an extra In atom in amorphous Ti37Al27C36, relaxed from the largest voids, mean over sites
functional: r²SCAN
remark: a learned potential made the glass
magnetic moment of In at the saddle point of the lowest-barrier hop: 0.0 Bohr magnetons
NN distance of In (saddle point, lowest-barrier hop): 2.53 Å